First-principles data

## Sn4 cluster on freestanding monolayer MoS2 with one in 16 top S atoms missing, best structure from the search, no reaction with the substrate
GGA-PBEsol results
remark: the same calculation in r2SCAN+rVV10 missed its lab check; the program warned about an electronic state; the flat form isn't level
binding energy per atom relative to free atoms (positive = bound): 3.16 eV

## a 6-atom Nb cluster on bare MgO(100), lowest form found, unreacted with the surface
GGA-PBEsol results
remark: the same calculation in r2SCAN+rVV10 missed its lab check; the program warned about an electronic state
binding energy per atom relative to free atoms (positive = bound): 5.33 eV

## a 2-atom Ru cluster on monolayer MoTe2, lowest form found, unreacted with the surface
HSE06+D3(BJ)//r2SCAN+rVV10 results
remark: the same calculation in r2SCAN+rVV10 missed its lab check; rests on an intact structure that is metastable against reacting with the surface; the flat form isn't level
binding energy per atom relative to free atoms (positive = bound): 2.79 eV

## 6-atom Nb cluster on θ-TaN(0001) terminated by one monolayer of NH in the next N positions, best structure from the search, no reaction with the substrate
GGA-PBEsol results
remark: the same calculation in r2SCAN+rVV10 missed its lab check; a larger cell may hold a lower, longer shape; rests on an intact structure that is metastable against reacting with the surface; the program warned about an electronic state; an idealized termination
binding energy per atom relative to free atoms (positive = bound): 5.79 eV